| compound | symmetry | method | computed band gap [eV] |
|---|---|---|---|
| Y2HfRh2 | P4/mbm | v2-sregTM | 0.00 |
| Ba$_2$Pd$_6$GaAl | R$\bar{3}$, No. 148 | HSE06 | 0.00 |